DFT results

* ordered Hf0.5Zr0.25Ti0.25N [P4/mmm], O on the N site (next to 4 Hf and 2 Zr), 1 in every 16 substituted: HSE average DOS within approximately ±0.4 eV of the Fermi level 0.314 states/eV per atom
* SrCaPtAl [R3m], (11-20) surface, 12.9 Å film: HSE calculated E_gap 0.0 eV
* TiRh2Al8 [Immm]: MS-PBEl average DOS within approximately ±0.4 eV of the Fermi level 0.340 states/eV per atom
* Mg2Y3In [P-3m1]: optB86b-vdW (remark: doubtful: it includes the strain energy of another functional's geometry) ΔE_f -0.3 eV atom⁻¹
* Fe2CoNiGe8 [Immm]: GGA-PBEsol ΔE_f -0.1 eV atom⁻¹
* Ga2Al2N3As [P1], neutral Al on the As site (next to 1 Al and 3 Ga), 32 atoms/cell: PBEsol+D3(BJ) average DOS within approximately ±0.4 eV of the Fermi level 0.112 states/eV per atom
* FeCo2 [P-3m1]: HSE total magnetic moment per atom 2.3 μ_B/atom
* Sb2Se2Te [R3m], Cu on the Sb site (next to 3 Se and 3 Te), 1 in every 14 substituted: HSE (remark: doubtful: it includes the strain energy of another functional's geometry) substitution energy E_sub 0.9 eV
* Zr3Nb2CN4 [Cm], neutral C on the N site (site 1 of 4), 30 atoms/cell: HSE average DOS within approximately ±0.4 eV of the Fermi level 0.298 states/eV per atom
* (1 1 0) La3GaO surface [C2/m], 12.4 Å thick: HISS workfunction 2.3 eV
* AgBS2, (100) film, about 13 Å thick (on the ordered crystal's own axes), with Te for the outermost S: r²SCAN conduction band minimum below the vacuum level 4.1 eV
* Ag3Br3Cl2 [Cm]: TM average DOS within approximately ±0.4 eV of the Fermi level 0.443 states/eV per atom